## LaRuSi₃ (space group I4mm, #107), r2SCAN structure
r2SCAN + spin-orbit coupling results
average carrier speed at the Fermi level: 6.28 ×10⁵ m/s